Computed values

We ran DFT-PBEsol on PbGe$_{3}$C$_{2}$ in P3m1 (remark: doubtful) and found that its electronic density of states near the Fermi level (within about 0.2 eV) is 0.148 states/eV per atom.
When Sc$_{2}$CoIn$_{8}$ in P4/mmm is calculated with PBEsol+DMFT, the largest local d moment surviving at long times in the paramagnet is 0.129 μ_B, the instantaneous d-shell moment (maximum over sites) is 1.373 μ_B and the mass enhancement m*/m is 1.107.
We ran MACE-MPA-0 (machine-learned potential) on Ba$_{2}$CuFeO$_{3}$S in P4/nmm and found that its volume per atom is 17 Å^3/atom.
We ran DFT-r2SCAN on TiVO$_{3}$ in Pm$\bar{3}$m (remark: not the ground state) and found that its electronic density of states near the Fermi level (within about 0.2 eV) is 0.340 states/eV per atom, its electron spin polarization in an energy window around E$_{F}$ is 85.74 % and its highest spin moment of any atom is 1.603 μ_B.
When Mn$_{2}$CuGa in P4/mmm is calculated with DFT-PBEsol, the M$_{orb}$ for the most magnetic atomic species is 0.011 μ_B.
When MgZn$_{2}$HgS$_{4}$ in I$\bar{4}$ is calculated with DFT-HSE06, the theoretical E$_{g}$ (direct) is 2.608 eV.
When Hf$_{2}$Mo$_{3}$N$_{4}$ in P$\bar{3}$m1 is calculated with DFT-r2SCAN, the volume per atom is 12 Å^3/atom.
When C8H6Br4 in P-1 (at 6 GPa) is calculated with DD-RSH-CAM+SOC, the theoretical E$_{g}$ (direct) is 4.981 eV.
We ran LAK on HfIrSn in Pnma and found that its electronic density of states near the Fermi level (within about 0.4 eV) is 0.424 states/eV per atom.
When RbPrSe$_{2}$ in R$\bar{3}$m (+1.6% equibiaxial strain in (10$\bar{1}$0)) is calculated with DFT-PBEsol, the theoretical energy gap is 0.0 eV.
When GdMnRuSi$_{2}$ in I$\bar{4}$m2 (in the GdMnRuGe$_{2}$ lattice) is calculated with DFT-PBEsol, the theoretical energy gap is 0.0 eV.
When VSnS$_{2}$Se$_{2}$ in P$\bar{3}$m1 is calculated with DFT-r2SCAN (remark: doubtful: it includes the strain energy of another functional's geometry), the formation energy per atom is -0.6 eV atom⁻¹.